Computed values

We ran DFT-PBEsol on Zr₄PdAg in No. 65 (remark: without LO-TO splitting) and found that its top zone-centre optical mode is 218 cm⁻¹.
When RuAu in No. 129 (fixed NiAu cell) is calculated with DFT-PBEsol (remark: without LO-TO splitting), the top zone-centre optical mode is 302 cm⁻¹.
When Ni₂Al in No. 227 (fixed Ni₂In cell) is calculated with DFT-PBEsol (remark: without LO-TO splitting), the top zone-centre optical mode is 333 cm⁻¹.
When LuSc₃N₄ in No. 123 is calculated with DFT-r2SCAN (remark: without LO-TO splitting), the top zone-centre optical mode is 644 cm⁻¹.